NbI2Br2 (Immm) was studied in r2SCAN+rVV10, where its Nb 4d PDOS per atom integrated over occupied states equals 3.9, its I 5p PDOS per atom integrated over occupied states equals 5.1, its occupied I 5p band center relative to the valence band maximum equals -2.24 eV, its Br 4p PDOS per atom integrated over occupied states equals 5.3 and its occupied Br 4p band center relative to the valence band maximum equals -2.41 eV. Within r2SCAN, Rh14FeSc (P4/mmm) is found to have a Sc 3d PDOS per atom integrated over occupied states of 1.8, a centre of gravity of the occupied Sc 3d states with respect to the Fermi energy of -2.70 eV, a Fe 3d PDOS per atom integrated over occupied states of 6.4, a centre of gravity of the occupied Fe 3d states with respect to the Fermi energy of -3.70 eV, a Rh 4d PDOS per atom integrated over occupied states of 8.2 and a centre of gravity of the occupied Rh 4d states with respect to the Fermi energy of -2.95 eV.